Simulation summary

crystal	space group	experiment	method	heat of formation [eV/atom]
palladium sulfide PdS	No. 131	PdS (P42/m): formation enthalpy = -75 kJ/mol	r²SCAN	-0.46